DFT results

Formula  Space group  Case  Theory  Result
Th2TiGeO8  No. 119  -  r²SCAN, Reuss's bound at 300 K  r2SCAN Reuss-averaged bulk modulus at 300 K 160 GPa
KB3H8  No. 63  -  DD-r²SCANH  theoretical E_gap 9.09 eV
YBeO2F  No. 20  -  HSE06  theoretical E_gap 5.43 eV
Rb2Ti4O9  No. 12  -  r²SCAN+rVV10  shear modulus 41 GPa; Young's modulus of elasticity 105 GPa
Mn2Ni2AsP  No. 115  -  r2SCAN  max. atomic moment 3.74 μ_B; volume magnetization μ0M 1.11 T; unsigned degree of spin polarisation at EF 98 %; min(E_non-FM) − EFM 194 meV per magnetic atom
Co2Ni  No. 62  double counting: fixed, kelvin: 600  PBEsol+DMFT at 600 K with a fixed double counting, paramagnetic  DMFT gap in the paramagnetic phase 0.0 eV; m*/m_DFT from DMFT 2.4; DMFT electronic specific heat coefficient per formula unit 62.3 mJ/(mol K²); DMFT long-time local moment along one axis in the paramagnetic state, maximum over sites 0.9 μ_B; maximum instantaneous local moment along a single axis (DMFT) 1.65 μ_B
FeGa2Se4  No. 112  -  r²SCAN+rVV10  volume per atom 23.9 Å3/atom
K2CrMnP2  No. 49  -  HSE06  electronic band gap at the HSE06 level 0.49 eV
Y4Rh7Ge6  No. 229  -  r2SCAN  charge-current spin polarization Pj (majority spin positive) 0.0 %
Li3FeO4  P2/c  -  r²SCANh  ΔHf -1.85 eV per atom
TaSCl  No. 160  -  r²SCAN+rVV10  ΔHf -1.37 eV per atom
RbFeF4  No. 15  -  r²SCAN+U  net spin moment 0.00 μB/atom